cation-first MgZn3Se4-on-Ga3InAs4 heterojunction at a strain of +0.8% by PBEsol => magnitude of the lattice strain in the barrier layer 1.82 %
cation-first MgCdSe2-on-In4PAs3 heterojunction at a strain of +1% by PBEsol => magnitude of the lattice strain in the barrier layer 1.42 %
cation-first GaInP2-on-GaIn3As4 heterojunction at a strain of +0% by PBEsol => magnitude of the lattice strain in the barrier layer 5.70 %
cation-first AlSb-on-AlGa3Sb4 heterojunction at a strain of −1.6% by PBEsol => magnitude of the lattice strain in the barrier layer 2.15 %
Si on −1% strained SiGe by PBEsol => magnitude of the lattice strain in the barrier layer 1.20 %
Ge/Ge with Al–P pairs at +1% strain by PBEsol => magnitude of the lattice strain in the barrier layer 1.00 %
cation-first Ga2In2As3Sb-on-InAs heterojunction at a strain of −1.2% by PBEsol => magnitude of the lattice strain in the barrier layer 0.501 %
Ge on GaAs at −0.5% strain, anion first by PBEsol => magnitude of the lattice strain in the barrier layer 0.763 %
cation-first GaInPAs-on-Ga3InAs4 heterojunction at a strain of +0% by PBEsol => magnitude of the lattice strain in the barrier layer 0.0173 %
cation-first InP-on-AlGa3Sb4 heterojunction at a strain of −1% by PBEsol => magnitude of the lattice strain in the barrier layer 3.13 %
AlInAs2 on −1%-strained Ga3InAs4 (cation first, with Si–Si pairs) by PBEsol => magnitude of the lattice strain in the barrier layer 2.92 %
Al4AsSb3 on GaIn3As4 at −1% strain, cation first by PBEsol => magnitude of the lattice strain in the barrier layer 1.93 %
GaInP2 on Ga4PAs3 at +0% strain, cation first by PBEsol => magnitude of the lattice strain in the barrier layer 0.946 %
In4P3As on InAs at +0.1% strain, cation first by PBEsol => magnitude of the lattice strain in the barrier layer 2.75 %
GaIn3P4 on InAs at +0% strain, cation first by PBEsol => magnitude of the lattice strain in the barrier layer 5.53 %
cation-first Zn2Cd2STe3-on-GaSb heterojunction at a strain of +0% by PBEsol => magnitude of the lattice strain in the barrier layer 0.0983 %